RbCrSnSe4 (P1) by DFT-PBEsol => highest spin moment of any atom 2.663 μB